Computed values

compound, space group, theory, principal component of the electric field gradient at the strontium site [×10²¹ V/m²], principal component of the electric field gradient at the calcium site [×10²¹ V/m²], Ca quadrupolar asymmetry parameter ηQ, absolute value of the nuclear quadrupole coupling constant of calcium [MHz], position of the highest-frequency peak in the calcium NQR spectrum [MHz], principal component of the electric field gradient at the iridium site [×10²¹ V/m²]
Ca6 Ir1 Pt1 Sr2, "Fm3̄m, No. 225", r2SCAN, 0.00, -4.68, 0.00, 4.62, 0.990, 0.00